Calculated properties

CuB2O4 in I-42d | r²SCAN+U (remark: the magnetic order is undecided) | maximum local magnetic moment: 0.73 μ_B | J<sub>s</sub>: 0.13 T | magnetic energy difference ΔE = E<sub>other</sub> − E<sub>FM</sub> (lowest-energy other order): -3 meV per magnetic atom
MnP-type tungsten phosphide in Pnma, #62, (101) slab | r²SCAN | surface energy σ: 1.53 J m-2
Ge7 Se8 in Amm2, #38 | an independent-particle absorption spectrum (r²SCAN, shifted to HSE06's gap) | calculated absorption onset relative to the band gap: 0.35 eV | birefringence (λ = 589 nm): 1.380 | refractive index n (λ = 589 nm): 2.82
Zr5Si4 in P41212, (102) surface | r²SCAN | surface energy σ: 2.03 J m-2